Crystal, Symmetry, Case, Theory, Remark, Result
VMoN2, Pnnm, -, r²SCAN, -, density of states within about 0.2 eV of the Fermi energy 0.478 states/eV per atom
ZrIr2Zn, P4/mmm, -, PET-OMat-S (machine-learned potential), -, wavenumber of the lowest-lying optical phonon at the Brillouin zone centre (negative if imaginary) 115.4 1/cm
SnWO5, "Cm, monoclinic", -, DD-r2SCANH, -, calculated smallest direct gap 3.046 eV
MgSn8, "I4/mmm, tetragonal", -, PBEsol+D3(BJ), -, density of states within about 0.2 eV of the Fermi energy 0.496 states/eV per atom
Ir2Hg5, "C2/m, monoclinic", -, GGA-PBEsol, without LO-TO splitting, highest-frequency Γ mode without LO–TO splitting 179 1/cm
Mg2ZrIn, "P4/mmm, tetragonal", -, HSE, -, density of states within about 0.2 eV of the Fermi energy 0.477 states/eV per atom
MgCu2SiTe4, I-42m, -, r²SCAN, -, wavenumber of the lowest-lying optical phonon at the Brillouin zone centre (negative if imaginary) 51.78 1/cm
LaCu2Sn3, "P6/mmm, hexagonal", -, GGA-PBEsol, -, volume per atom 22.0 A^3/atom
LiLa2AuO2Te2, "P-4m2, tetragonal", "+1.5% biaxial strain in the (001) plane, other dimensions held", r2SCAN+D3(BJ), -, low-frequency dielectric constant 21.8
magnesium ditelluride (MgTe2), "Pnnm, orthorhombic", -, GGA-PBEsol, doubtful, "relative permittivity εr (electronic contribution, averaged over directions) 11.07; directionally averaged long-wavelength refractive index 3.327"
Zr2WIn, "P4/mmm, tetragonal", -, PET-OMat-S (machine-learned potential), -, volume per atom 20.7 A^3/atom
indium tantalate (InTaO4), "I41/a, tetragonal", -, evGW@r2SCAN, -, calculated smallest direct gap 4.693 eV